trigonal NiFe2Mn(11-20) [#156], 7.3 Å film by vdW-DF-cx -> E_vac − EF 4.07 eV
tetragonal PtSrGe3(100) [#107], 9.0 Å film by r2SCAN -> E_vac − EF 4.04 eV
Sc2NiAs, (010) film, about 9 Å thick (on the ordered crystal's own axes), with Pd for the outermost Ni by HSE06 -> E_vac − EF 4.03 eV
LiYCu2P2 [P-3m1], (10-10) surface, 13.6 Å film by r²SCAN+rVV10 -> E_vac − EF 4.61 eV
orthorhombic Cu3AgRu2(010) [#38], 6.3 Å film by HSE06 -> E_vac − EF 4.49 eV
CaAgCuSi2 [I-4m2], (100) surface, 6.2 Å film by PBEsol -> E_vac − EF 4.12 eV
monoclinic In2Ag8Mg(100) [#12], 21.5 Å film by OFR2 -> E_vac − EF 4.06 eV
La4SSe5 [Immm], (100) surface, 6.5 Å film by HSE06 (remark: doubtful) -> E_vac − EF 4.12 eV
hexagonal SnCuZr(11-20) [#186], 8.8 Å film by r²SCAN+D3(BJ)-ATM -> E_vac − EF 4.30 eV
Zr2HfSe3Te3, point defect As_Te (site 3 of 3) in a sheet, 1 in 9 by PBEsol -> E_vac − EF 5.16 eV
tetragonal Ni6PdPt2(100) [#136], 7.7 Å film by PBEsol -> E_vac − EF 4.87 eV
orthorhombic GaRhY(010) [#62], 6.4 Å film by HISS -> E_vac − EF 3.53 eV
rhombohedral AuMn2N(11-20) [#166], 7.2 Å film by HISS (remark: doubtful: this k-mesh is coarse for a metal) -> E_vac − EF 4.00 eV
SnGaMg4, (101) slab, about 11 Å thick ({111} on the underlying cubic axes), with Li for the outermost Mg by r2SCAN -> E_vac − EF 3.63 eV
tetragonal Sn2RhNiLa(100) [#129], 6.6 Å film by HSE06 -> E_vac − EF 3.86 eV
ZrRh5Al4 [P4/mmm], (110) surface, 8.4 Å film by r2SCAN -> E_vac − EF 4.49 eV